Simulation summary

Q: What does DFT-HSE06 give for Re2LiCsO8 in P-3m1, no. 164?
A: The theoretical least direct gap is 5.82 eV, the theoretical band gap with spin-orbit coupling is 5.79 eV and the theoretical least direct gap with spin-orbit coupling is 5.79 eV.

Task: estimate the DFT-r2SCAN result for Ga3Au2Pd in Pmc2_1, no. 26.
Answer: mean Bader charge (Pd) -0.57 e, mean Bader charge (Au) -0.60 e and mean Bader charge (Ga) 0.59 e